Simulation summary

With r2SCAN, we obtain for Sr5Si2N6 [C2/c, no. 15] a highest polar longitudinal optical phonon frequency of 889 cm⁻¹.